Simulation summary

As incorporated on the O sublattice in corundum-type Ga<sub>2</sub>O<sub>3</sub> was studied in DFT-r2SCAN, where its shortest As–O separation, defect charge +1 equals 1.92 Å, its As dopant offset from the lattice site at q = +1 equals 0.73 Å, its shortest As–Ga separation, defect charge -1 equals 2.18 Å and its As dopant offset from the lattice site at q = -1 equals 0.11 Å.

As incorporated on the Sr sublattice in tausonite (TiSrO<sub>3</sub>) was studied in DFT-HSE06, where its shortest As–O separation, defect charge +1 equals 1.83 Å and its As dopant offset from the lattice site at q = +1 equals 0.85 Å.

Within DD-RSH-CAM, As incorporated on the O sublattice in α-quartz GeO<sub>2</sub> is found to have a shortest As–O separation, defect charge +1 of 1.78 Å, an As dopant offset from the lattice site at q = +1 of 1.01 Å, a shortest As–Ge separation, defect charge 0 of 2.30 Å, an As dopant offset from the lattice site at q = 0 of 0.85 Å, a shortest As–Ge separation, defect charge -1 of 2.26 Å and an As dopant offset from the lattice site at q = -1 of 0.89 Å.